Computed values

crystal	space group	method	remark	enthalpy of mixing ΔH$_{mix}$ from the Pm$\bar{3}$m end members CoIn$_4$ and CoMg$_4$ [meV/atom]
CoMgIn3	Pm-3m	mBEEF	doubtful: the cell and its end members may not have kept one structure	-50.51
CoMg3In	P4/mmm	mBEEF	doubtful: the cell and its end members may not have kept one structure	-76.67